## Nb2MoO8 in P1, Sn substitutional on Nb (site 2 of 2), 1 of 6 replaced
optPBE-vdW results
remark: doubtful
total magnetic moment per cell: 0.165 Bohr magnetons
maximum local spin moment: 0.026 Bohr magnetons

## Al3N2P in Cm, neutral P vacancy (site 2 of 2), 36-atom cell
SOGGA results
total magnetic moment per cell: 0.999 Bohr magnetons
maximum local spin moment: 0.082 Bohr magnetons

## InAl3P3As in Cm, neutral In-site vacancy, 48-atom supercell
DFT-LDA results
remark: doubtful: the moment doesn't fit the electron count, so bands are partly filled on this k-mesh
total magnetic moment per cell: 1.834 Bohr magnetons
maximum local spin moment: 0.613 Bohr magnetons

## PbBAsO5 in P31, neutral interstitial B, 24-atom supercell
r²SCAN results
total magnetic moment per cell: 1 Bohr magnetons
maximum local spin moment: 0.282 Bohr magnetons

## SrMnTeO6 in P312, neutral interstitial Mn, 27-atom supercell
DFT-LDA results
remark: doubtful: the moment doesn't fit the electron count, so bands are partly filled on this k-mesh
total magnetic moment per cell: 14.89 Bohr magnetons
maximum local spin moment: 3.815 Bohr magnetons

## Fe-langasite Ba3Fe3Si2TaO14, neutral Fe-site vacancy, 46-atom supercell
r²SCAN results
remark: not the ground state
total magnetic moment per cell: 22 Bohr magnetons
maximum local spin moment: 3.923 Bohr magnetons

## MgCd5Te6 in P-4m2, Cl substitutional on Te (site 1 of 3), 1 of 12 replaced
DD-r2SCANH results
remark: doubtful
total magnetic moment per cell: 0.000 Bohr magnetons
maximum local spin moment: 0.000 Bohr magnetons

## wurtzite CdSe in P63mc, Si substituting for Se, 1 in 18
HSE results
total magnetic moment per cell: 2 Bohr magnetons
maximum local spin moment: 0.369 Bohr magnetons

## half-Heusler TiPdGe, neutral Ge-site vacancy, 48-atom supercell
GGA-PBEsol results
total magnetic moment per cell: 2 Bohr magnetons
maximum local spin moment: 0.231 Bohr magnetons

## Au in Im-3m, Co substituting for Au, 1 in 32
r²SCAN results
remark: doubtful
total magnetic moment per cell: 1.942 Bohr magnetons

## Rb2FeSe2O6 in R-3m, neutral Se-site vacancy, 44-atom supercell
r2SCAN+rVV10 results
remark: doubtful: the moment doesn't fit the electron count, so bands are partly filled on this k-mesh
total magnetic moment per cell: 19.27 Bohr magnetons
maximum local spin moment: 3.957 Bohr magnetons

## Cd3Zn2S2Te3 in Cm, neutral H interstitial, 30-atom cell
DFT-LDA results
remark: doubtful: the moment doesn't fit the electron count, so bands are partly filled on this k-mesh
total magnetic moment per cell: 0.778 Bohr magnetons
maximum local spin moment: 0.363 Bohr magnetons

## Mg2Cd2ZnS5 in Cm, Cu substitutional on Zn, 1 of 5 replaced
GGA-PBEsol results
total magnetic moment per cell: 1 Bohr magnetons
maximum local spin moment: 0.355 Bohr magnetons

## YScCu2O2Se2 in P4mm, neutral Cu-on-Se antisite (site 2 of 2), 32-atom supercell
GGA-PBEsol results
remark: doubtful: the moment doesn't fit the electron count, so bands are partly filled on this k-mesh
total magnetic moment per cell: 0.555 Bohr magnetons
maximum local spin moment: 0.042 Bohr magnetons

## lime (CaO), Si substitutional on O, 1 of 16 replaced
PBEsol+SOC results
total magnetic moment per cell: 1.998 Bohr magnetons
maximum local spin moment: 0.481 Bohr magnetons
largest orbital moment magnitude on any atom: 0.023 Bohr magnetons

## Sr2Bi2O5 in P21/m, Zn substitutional on Bi (site 2 of 2), 1 of 8 replaced
r²SCAN results
total magnetic moment per cell: 1 Bohr magnetons
maximum local spin moment: 0.391 Bohr magnetons

## Ra2MnF6 in P-3m1, neutral Ra-site vacancy, 27-atom supercell
LAK results
total magnetic moment per cell: 13 Bohr magnetons

## NaCNS in Pnma, Cl substitutional on S, 1 of 8 replaced
GGA-PBEsol results
total magnetic moment per cell: 1 Bohr magnetons
maximum local spin moment: 0.307 Bohr magnetons

## CoPt2Ni2 in R3m, neutral Co-site vacancy, 35-atom supercell
HSE results
remark: doubtful: the cells may be in different spin or electronic states, so their differences needn't come from the stated change
total magnetic moment per cell: 31.75 Bohr magnetons
maximum local spin moment: 2.351 Bohr magnetons

## NbVO5 in Pnma, In substitutional on vanadium, 1 of 4 replaced
r2SCAN+rVV10 results
remark: doubtful: the moment doesn't fit the electron count, so bands are partly filled on this k-mesh
total magnetic moment per cell: 1.5 Bohr magnetons
maximum local spin moment: 0.551 Bohr magnetons

## lithium metagallate in I-42d, neutral Li-site vacancy, 32-atom supercell
vdW-DF results
total magnetic moment per cell: 1 Bohr magnetons
maximum local spin moment: 0.223 Bohr magnetons

## Tl2Pb2Se3 in P-1, In substitutional on Pb, 1 of 8 replaced
DFT-LDA results
remark: doubtful: the moment doesn't fit the electron count, so bands are partly filled on this k-mesh
total magnetic moment per cell: 0.727 Bohr magnetons
maximum local spin moment: 0.205 Bohr magnetons

## Sr2HFCl2 in P-4m2, neutral Sr-site vacancy, 24-atom supercell
GGA-PBEsol results
total magnetic moment per cell: 2 Bohr magnetons
maximum local spin moment: 0.737 Bohr magnetons

## La2Sn2O7 in Fd-3m, Nd substituting for La, 1 in 8
r²SCAN results
total magnetic moment per cell: 3 Bohr magnetons
maximum local spin moment: 2.880 Bohr magnetons

## Hg2Zn5S6Te in R3m, Bi substitutional on S (site 2 of 6), 1 of 18 replaced
r2SCAN+D3(BJ)-ATM results
remark: doubtful
total magnetic moment per cell: 0.472 Bohr magnetons
maximum local spin moment: 0.124 Bohr magnetons

## Zr2TiGeO8 in I-4, Al substitutional on Ge, 1 of 4 replaced
GGA-PBEsol results
remark: doubtful: the moment doesn't fit the electron count, so bands are partly filled on this k-mesh
total magnetic moment per cell: 0.549 Bohr magnetons
maximum local spin moment: 0.034 Bohr magnetons

## Fr2VBr6 in Fm-3m, Ga substitutional on vanadium, 1 of 4 replaced
r²SCAN results
total magnetic moment per cell: 2.177 Bohr magnetons
maximum local spin moment: 0.900 Bohr magnetons

## Ga6AlCN6 in C2221, well-separated dopants
r2SCAN-L results
remark: doubtful: the moment doesn't fit the electron count, so bands are partly filled on this k-mesh
total magnetic moment per cell: 1.397 Bohr magnetons
maximum local spin moment: 0.194 Bohr magnetons

## orthorhombic beryllium silicon nitride, Rh substitutional on Si, 1 of 8 replaced
r2SCAN+D3(BJ) results
total magnetic moment per cell: 1 Bohr magnetons
maximum local spin moment: 0.434 Bohr magnetons

## ScInAl6N8 in P3m1, neutral N-site vacancy (site 1 of 8), 64-atom supercell
DFT-LDA results
remark: doubtful
total magnetic moment per cell: 0.000 Bohr magnetons
maximum local spin moment: 0.000 Bohr magnetons

## antifluorite magnesium methanide, Pb substitutional on Mg, 1 of 32 replaced
N12 results
remark: doubtful
total magnetic moment per cell: 0.223 Bohr magnetons
maximum local spin moment: 0.031 Bohr magnetons

## Ga2BiSbO8 in Cmmm, neutral Ga-site vacancy, 48-atom supercell
r²SCAN results
total magnetic moment per cell: 3 Bohr magnetons
maximum local spin moment: 0.762 Bohr magnetons